Crystal & Case & Functional & Remark & Result \\
\hline
homogeneous gas-phase protolytic reaction between MoI$_4$ and HCl producing MoClI$_3$ and HI & - & transition-state theory with Eckart tunneling on PW6B95-D3(BJ)//ωB97X-D3(BJ) & the same calculation in ωB97M-V missed its lab check on rates; part of the path wasn't followed, so the barrier may be higher & common logarithm of the high-pressure limiting rate coefficient in cm³ molecule⁻¹ s⁻¹ at 100 °C -19.4; common logarithm of the high-pressure limiting rate coefficient in cm³ molecule⁻¹ s⁻¹ at 200 °C -18.0; common logarithm of the high-pressure limiting rate coefficient in cm³ molecule⁻¹ s⁻¹ at 300 °C -17.0; common logarithm of the high-pressure limiting rate coefficient in cm³ molecule⁻¹ s⁻¹ at 400 °C -16.3 \\
gas-phase abstraction ScCp2Cl + SiCl3 → ScCp2 + SiCl4 & - & transition-state theory with Eckart tunneling on ωB97M-V//ωB97X-D3(BJ) & not checked against measurements; in ωB97M-V at 300 °C it's limited by the products' separation, so only an upper bound; overstated, as the saddle lies below the reactants & common logarithm of the high-pressure limiting rate coefficient in cm³ molecule⁻¹ s⁻¹ at 100 °C -12.9; common logarithm of the high-pressure limiting rate coefficient in cm³ molecule⁻¹ s⁻¹ at 200 °C -12.5; common logarithm of the high-pressure limiting rate coefficient in cm³ molecule⁻¹ s⁻¹ at 300 °C -12.4; common logarithm of the high-pressure limiting rate coefficient in cm³ molecule⁻¹ s⁻¹ at 400 °C -12.6 \\
gas-phase abstraction Ni(tmeda)Cl$_2$ + NH$_2$ → Ni(CH$_3$N(CH$_2$)CH$_2$CH$_2$N(CH$_3$)CH$_3$)Cl$_2$ + NH$_3$ & tmeda: tetramethylethylenediamine & transition-state theory with Eckart tunneling on PW6B95-D3(BJ)//ωB97X-D3(BJ) (ωB97X-V for some structures) & not checked against measurements; spin-contaminated & common logarithm of the high-pressure limiting rate coefficient in cm³ molecule⁻¹ s⁻¹ at 100 °C -17.9; common logarithm of the high-pressure limiting rate coefficient in cm³ molecule⁻¹ s⁻¹ at 200 °C -17.3; common logarithm of the high-pressure limiting rate coefficient in cm³ molecule⁻¹ s⁻¹ at 300 °C -16.8; common logarithm of the high-pressure limiting rate coefficient in cm³ molecule⁻¹ s⁻¹ at 400 °C -16.4 \\
gas-phase Pt(acac)2 + Cl -> Pt(CH$_3$C(O)CHC(CH$_2$)O)(acac) + HCl & acac: acetylacetonate & transition-state theory with Eckart tunneling on PBE0-D3(BJ)//ωB97X-D3(BJ) & not checked against measurements & common logarithm of the high-pressure limiting rate coefficient in cm³ molecule⁻¹ s⁻¹ at 100 °C -9.4; common logarithm of the high-pressure limiting rate coefficient in cm³ molecule⁻¹ s⁻¹ at 200 °C -9.4; common logarithm of the high-pressure limiting rate coefficient in cm³ molecule⁻¹ s⁻¹ at 300 °C -9.4; common logarithm of the high-pressure limiting rate coefficient in cm³ molecule⁻¹ s⁻¹ at 400 °C -9.4 \\
the gas-phase ligand exchange Al(C2H5)2Cl + Zn(C2H5)2 → Al(C2H5)3 + Zn(C2H5)Cl & - & transition-state theory with Eckart tunneling on ωB97M-V//ωB97X-D3(BJ) & not checked against measurements; overstated, as the saddle lies below the reactants & common logarithm of the high-pressure limiting rate coefficient in cm³ molecule⁻¹ s⁻¹ at 100 °C -14.3; common logarithm of the high-pressure limiting rate coefficient in cm³ molecule⁻¹ s⁻¹ at 200 °C -14.6; common logarithm of the high-pressure limiting rate coefficient in cm³ molecule⁻¹ s⁻¹ at 300 °C -14.8; common logarithm of the high-pressure limiting rate coefficient in cm³ molecule⁻¹ s⁻¹ at 400 °C -14.9 \\
HfI$_3$ + GeH$_3$I abstraction channel of the gas-phase HfI$_4$ + GeH$_3$ reaction & - & transition-state theory with Eckart tunneling on r2SCAN-D4//ωB97X-D3(BJ) & not checked against measurements; part of the path wasn't followed, so the barrier may be higher; strong spin-orbit coupling is left out & common logarithm of the high-pressure limiting rate coefficient in cm³ molecule⁻¹ s⁻¹ at 100 °C -22.0; common logarithm of the high-pressure limiting rate coefficient in cm³ molecule⁻¹ s⁻¹ at 200 °C -20.3; common logarithm of the high-pressure limiting rate coefficient in cm³ molecule⁻¹ s⁻¹ at 300 °C -19.1; common logarithm of the high-pressure limiting rate coefficient in cm³ molecule⁻¹ s⁻¹ at 400 °C -18.2 \\
gas-phase reaction MoCp2 + Si(OOH)(OSiH3)3 → MoH(OOSi(OSiH3)3)Cp2 & second reactant: a molecular model of a hydroperoxide; surface modeled: silica & transition-state theory with Eckart tunneling on PW6B95-D3(BJ)//ωB97X-D3(BJ) & not checked against measurements; needs a change of spin, so may be far slower; another path, which needs no crossing of spins, may set the rate & decadic logarithm of the infinite-pressure rate coefficient in cm³ s⁻¹ molecule⁻¹ for the singlet route at 100 °C -18.3; decadic logarithm of the infinite-pressure rate coefficient in cm³ s⁻¹ molecule⁻¹ for the singlet route at 200 °C -18.1; decadic logarithm of the infinite-pressure rate coefficient in cm³ s⁻¹ molecule⁻¹ for the singlet route at 300 °C -18.0; decadic logarithm of the infinite-pressure rate coefficient in cm³ s⁻¹ molecule⁻¹ for the singlet route at 400 °C -17.9 \\
the gas-phase abstraction Co(Me-amd)2 + CH3 → Co(CH3NC(CH2)NCH3)(Me-amd) + CH4 & Me-amd: N,N'-dimethylacetamidinate & transition-state theory with Eckart tunneling on PBE0-D3(BJ)//ωB97X-D3(BJ) & not checked against measurements & common logarithm of the high-pressure limiting rate coefficient in cm³ molecule⁻¹ s⁻¹ at 100 °C -16.3; common logarithm of the high-pressure limiting rate coefficient in cm³ molecule⁻¹ s⁻¹ at 200 °C -15.7; common logarithm of the high-pressure limiting rate coefficient in cm³ molecule⁻¹ s⁻¹ at 300 °C -15.2; common logarithm of the high-pressure limiting rate coefficient in cm³ molecule⁻¹ s⁻¹ at 400 °C -14.8 \\
metathesis reaction CrO$_2$Cl$_2$ + SiH(CH$_3$)$_3$ → CrH(O)$_2$Cl + SiCl(CH$_3$)$_3$ in the gas phase & - & transition-state theory with Eckart tunneling on PW6B95-D3(BJ)//ωB97X-D3(BJ) & not checked against measurements & common logarithm of the high-pressure limiting rate coefficient in cm³ molecule⁻¹ s⁻¹ at 100 °C -24.5; common logarithm of the high-pressure limiting rate coefficient in cm³ molecule⁻¹ s⁻¹ at 200 °C -22.5; common logarithm of the high-pressure limiting rate coefficient in cm³ molecule⁻¹ s⁻¹ at 300 °C -21.1; common logarithm of the high-pressure limiting rate coefficient in cm³ molecule⁻¹ s⁻¹ at 400 °C -20.2 \\
the gas-phase protolysis WH2Cp2 + H2O2 → WH(OOH)Cp2 + H2 & - & transition-state theory with Eckart tunneling on PW6B95-D3(BJ)//ωB97X-D3(BJ) & the same calculation in ωB97M-V missed its lab check on rates & common logarithm of the high-pressure limiting rate coefficient in cm³ molecule⁻¹ s⁻¹ at 100 °C -40.7; common logarithm of the high-pressure limiting rate coefficient in cm³ molecule⁻¹ s⁻¹ at 200 °C -35.0; common logarithm of the high-pressure limiting rate coefficient in cm³ molecule⁻¹ s⁻¹ at 300 °C -31.2; common logarithm of the high-pressure limiting rate coefficient in cm³ molecule⁻¹ s⁻¹ at 400 °C -28.5 \\
the gas-phase protolysis Pt(CH3)(OH)(CO)2 + H2O → Pt(OH)2(CO)2 + CH4 & - & transition-state theory with Eckart tunneling on PBE0-D3(BJ)//ωB97X-D3(BJ) & the same calculation in ωB97M-V missed its lab check on rates & common logarithm of the high-pressure limiting rate coefficient in cm³ molecule⁻¹ s⁻¹ at 100 °C -40.4; common logarithm of the high-pressure limiting rate coefficient in cm³ molecule⁻¹ s⁻¹ at 200 °C -35.0; common logarithm of the high-pressure limiting rate coefficient in cm³ molecule⁻¹ s⁻¹ at 300 °C -31.3; common logarithm of the high-pressure limiting rate coefficient in cm³ molecule⁻¹ s⁻¹ at 400 °C -28.6 \\
the gas-phase protolysis Rh(OH)2Cl + H2O → Rh(OH)3 + HCl & - & transition-state theory with Eckart tunneling on ωB97M-V//ωB97X-D3(BJ) & this method missed its lab check on rates & common logarithm of the high-pressure limiting rate coefficient in cm³ molecule⁻¹ s⁻¹ at 100 °C -21.0; common logarithm of the high-pressure limiting rate coefficient in cm³ molecule⁻¹ s⁻¹ at 200 °C -19.3; common logarithm of the high-pressure limiting rate coefficient in cm³ molecule⁻¹ s⁻¹ at 300 °C -18.2; common logarithm of the high-pressure limiting rate coefficient in cm³ molecule⁻¹ s⁻¹ at 400 °C -17.4 \\